DFT (r2SCAN) gives a germanium-on-aluminum substitution in LaZn2Al2 in I4/mmm (site fraction 1/10) a mean density of states in a window of roughly ±0.4 eV centred on EF of 0.283 states/eV per atom.
r2SCAN+SOC gives the (10-10) surface of LaIr2PdAl4 in R-3m (4.9 Å film) (remark: doubtful: it includes the strain energy of another functional's geometry) a surface formation energy of 1.47 J m-2.
MS-PBEl predicts that the (100) facet of CaMgSb in I4/mmm (film thickness 8.8 Å) has a mean density of states in a window of roughly ±0.2 eV centred on EF of 0.316 states/eV per atom.
DFT (PBEsol) predicts that the (100) surface of ScZr7 in Immm (7.8 Å film) has a calculated band gap of 0.00 eV.
OFR2 gives a neutral tellurium vacancy in Sr4SbTe3 in Pm-3m (32-atom supercell, elemental reference states) a formation energy E_f of 1.93 eV.
DFT (PBEsol) gives a calcium-on-zinc substitution in Cu2ZnSnS4 in I-4 (site fraction 1/4) an energy of substitution of -1.71 eV.
hybrid DFT (HSE06) gives a neutral Zn vacancy (site 2 of 3) in CdHg2Zn3Se6 in Pmm2 (24-atom cell) a calculated max. energy gap near EF of 1.057 eV and a calculated energy of the lowest unoccupied state relative to the highest occupied state of 0.000 eV.
PET-OMAD-S (machine-learned potential) predicts that Cs2SrZn2Se4 in C2/m has a mean atomic volume of 30.1 A^3/atom.
hybrid DFT (HSE06) predicts that the (100) facet of ordered Cd0.8Zn0.2Te in I-4 (film thickness 10.1 Å) has a valence band maximum below the vacuum level of 5.60 eV.
hybrid DFT (HSE06) predicts that YTaO4 in I41/amd has a mass per unit volume of 6.326 g/cc, an average nearest-neighbor distance of 1.915 Å, a lattice constant a of 7.246 Å, a c-axis length of 6.676 Å and an average nearest-neighbor distance around Ta (CN = 4) of 1.843 Å. As measured, YTaO4 (phase not stated) has a density of 7.5 g/cm³ (Nb-activated phosphor).
r2SCAN+SOC predicts that a neutral titanium vacancy (site 3 of 3) in Ti3Ta2NbRu6 in I4mm (24-atom supercell, elemental reference states) has a formation energy E_f of 1.92 eV.
DFT (r2SCAN) predicts that the (100) surface of Rb2UO4 in I4/mmm (6.5 Å film) has an EA of 2.80 eV.